monoclinic HfO2 (space group P21/c), Sc on Hf's site next to interstitial H, net spin 1 μB at charge +1 and 0 μB at charge 0 by DFT-HSE06 (remark: the host also self-traps holes; from an extrapolated curve; such barriers missed their lab check, and real ones can be far lower) => classical hole capture barrier at charge 0 from the configuration coordinate diagram 0.12 eV, nonradiative hole capture barrier in the Marcus approximation, charge state 0 before capture 0.14 eV